With r2SCAN, we obtain for BaMgSi2 in Pnma, No. 62 a ΔH_f of -0.42 eV per atom.

Calculations on RbTl2MgF5 in Immm with r2SCAN yield a ΔH_f of -2.77 eV per atom.